{"compound": "AlB5N6", "space_group": "P3m1, trigonal", "system": "at 10 GPa", "method": "HSE06+BSE", "Eb (lowest direct exciton) [eV]": 0.795, "optical gap (lowest bright exciton) [eV]": 5.457, "refractive index at λ = 589 nm from the Bethe–Salpeter equation": 2.200}
{"compound": "Si3GeO8", "space_group": "P1", "method": "HSE06+BSE", "Eb (lowest direct exciton) [eV]": 1.607, "optical gap (lowest bright exciton) [eV]": 5.782, "refractive index at λ = 589 nm from the Bethe–Salpeter equation": 1.577}
{"compound": "GeO8Zr3", "space_group": "I-42m, tetragonal", "method": "HSE06+BSE", "Eb (lowest direct exciton) [eV]": 0.563, "optical gap (lowest bright exciton) [eV]": 5.499, "refractive index at λ = 589 nm from the Bethe–Salpeter equation": 2.236}
{"compound": "ZrGeO4 (zirconium orthogermanate)", "space_group": "I41/a, tetragonal", "method": "HSE06+BSE", "Eb (lowest direct exciton) [eV]": 0.481, "optical gap (lowest bright exciton) [eV]": 5.416, "refractive index at λ = 589 nm from the Bethe–Salpeter equation": 2.193}
{"compound": "TlAlF4", "space_group": "P4/mmm", "method": "HSE06+BSE", "Eb (lowest direct exciton) [eV]": 1.152, "optical gap (lowest bright exciton) [eV]": 4.509, "refractive index at λ = 589 nm from the Bethe–Salpeter equation": 1.829}
{"compound": "Br2ISc", "space_group": "C2/m, monoclinic", "method": "HSE06+BSE", "Eb (lowest direct exciton) [eV]": 1.155, "optical gap (lowest bright exciton) [eV]": 2.797, "refractive index at λ = 589 nm from the Bethe–Salpeter equation": 2.360}
{"compound": "BHN2Sr2", "space_group": "R-3m, rhombohedral", "method": "HSE06+BSE", "Eb (lowest direct exciton) [eV]": 0.809, "refractive index at λ = 589 nm from the Bethe–Salpeter equation": 2.066}
{"compound": "AlNbO4 (aluminum orthoniobate)", "space_group": "P2/c, monoclinic", "method": "G0W0+BSE", "Eb (lowest direct exciton) [eV]": 0.690, "optical gap (lowest bright exciton) [eV]": 4.503, "refractive index at λ = 589 nm from the Bethe–Salpeter equation": 2.273}
{"compound": "Lu2Ti2O7", "space_group": "C2/m", "system": "+3% uniaxial strain along [001], other dimensions held", "method": "HSE06+BSE", "remark": "doubtful", "Eb (lowest direct exciton) [eV]": 1.126, "optical gap (lowest bright exciton) [eV]": 4.433, "refractive index at λ = 589 nm from the Bethe–Salpeter equation": 2.082}
{"compound": "O8P2SrZr", "space_group": "C2/m, monoclinic", "method": "HSE06+BSE", "Eb (lowest direct exciton) [eV]": 1.197, "optical gap (lowest bright exciton) [eV]": 4.825, "refractive index at λ = 589 nm from the Bethe–Salpeter equation": 1.816}
{"compound": "B2K2O6Zr", "space_group": "R-3m, rhombohedral", "method": "HSE06+BSE", "Eb (lowest direct exciton) [eV]": 1.036, "refractive index at λ = 589 nm from the Bethe–Salpeter equation": 1.855}
{"compound": "Rb3ScBr6", "space_group": "R-3", "method": "HSE06+BSE", "Eb (lowest direct exciton) [eV]": 1.942, "optical gap (lowest bright exciton) [eV]": 3.330, "refractive index at λ = 589 nm from the Bethe–Salpeter equation": 1.909}